Q: What does GGA-PBEsol give for the (100) surface of silver sulphide (Ag2S) (Cmcm) (t_film = 4.6 Å)?
A: The E_surf is 0.32 J m⁻².

Task: estimate the GGA-PBE result for a HfMoCN(11-20) slab (P3m1) (t_film = 5.9 Å) (remark: doubtful: it includes the strain energy of another functional's geometry).
Answer: E_surf 2.66 J m⁻²

Task: estimate the DFT-LDA result for the (11-20) surface of silver subfluoride (Ag2F) (P-3m1) (t_film = 7.4 Å) (remark: doubtful: it includes the strain energy of another functional's geometry).
Answer: E_surf 0.98 J m⁻²

Q: What does GGA-PBE give for a Ga2AsP(010) slab (Cm) (t_film = 11.7 Å) (remark: doubtful: it includes the strain energy of another functional's geometry)?
A: The E_surf is 0.55 J m⁻².

Task: estimate the GGA-PBEsol result for a TaW(100) slab (Cmmm) (t_film = 8.1 Å) (remark: doubtful: it includes the strain energy of another functional's geometry).
Answer: E_surf 3.88 J m⁻²

Task: estimate the GGA-PBEsol result for the (100) surface of cuprostibite (dicopper antimonide) (t_film = 10.1 Å) (remark: doubtful: it includes the strain energy of another functional's geometry).
Answer: E_surf 0.97 J m⁻²

Task: estimate the PET-MAD-S 1.6 (machine-learned potential) result for the (11-20) surface of MoSi3C4 (P3m1) (4.6 Å film).
Answer: E_surf 2.50 J m⁻²

Task: estimate the GGA-PBE result for a γ-TiCu(100) slab (t_film = 7.8 Å).
Answer: E_surf 2.02 J m⁻²

Task: estimate the MACE-MPA-0 (machine-learned potential) result for the (11-20) surface of MgNiO2 (R-3m) (4.5 Å film).
Answer: E_surf 1.95 J m⁻²

Q: What does SevenNet-0 (machine-learned potential) give for the (11-20) surface of Hf2ZrCN (R3m) (8.1 Å film)?
A: The E_surf is 2.06 J m⁻².

Q: What does GGA-PBEsol give for the (11-20) surface of CuAgInSn (P3m1) (4.3 Å film)?
A: The E_surf is 0.82 J m⁻².

Task: estimate the PET-MAD-S 1.6 (machine-learned potential) result for a HfTiN(100) slab (Pmn21) (t_film = 6.2 Å).
Answer: E_surf 2.61 J m⁻²

Q: What does MACE-MPA-0 (machine-learned potential) give for a Co2GeSi(001) slab (P21) (t_film = 17.8 Å)?
A: The E_surf is 1.73 J m⁻².

Q: What does PW91 give for an IrRhZnGe(110) slab (F-43m) (t_film = 4.3 Å) (remark: doubtful: it includes the strain energy of another functional's geometry)?
A: The E_surf is 1.27 J m⁻².

Q: What does GGA-PBE give for a MoOS(100) slab (Cmmm) (t_film = 13.8 Å)?
A: The E_surf is 0.38 J m⁻².

Task: estimate the GGA-PBE result for a HfWC(11-20) slab (P3m1) (t_film = 4.6 Å) (remark: doubtful: it includes the strain energy of another functional's geometry).
Answer: E_surf 2.85 J m⁻²